Task: estimate the r2SCAN+rVV10 result for Ca3Mg5F16 (P2/c).
Answer: bulk modulus 96 GPa

Task: estimate the r2SCAN+rVV10 result for monoclinic Rb5Ce2GdS8(20-1) (#12).
Answer: surface energy per unit area 0.4 J/m²

Task: estimate the HSE06 result for monoclinic InGa3(BO3)4 (#15).
Answer: computed E_gap 4.9 eV

Q: What does r²SCAN give for cubic ZrWCo4 (#216)?
A: The elastic shear modulus is 81 GPa and the modulus of elasticity in tension is 215 GPa.

Q: What does r²SCAN give for trigonal Li5Hf3N6 (#157)?
A: The magnetic moment per atom is 0.0 μB/atom.

Task: estimate the r²SCAN result for hexagonal PtCu (#187).
Answer: γ (most stable face and termination) 1.21 J/m² and work function of the most stable termination of the lowest-energy surface 5.69 eV

Q: What does r²SCAN give for tetragonal Ca2Nb3Ge4 (#92)?
A: The ρ is 6.23 g/cm3, the cohesive energy (E_coh) is 4.90 eV/atom and the electronic DOS g(EF) is 0.428 per eV per atom.

Q: What does HSE06 give for rhombohedral Cs3Ge3As (#160)?
A: The V/N is 43 Å³ per atom.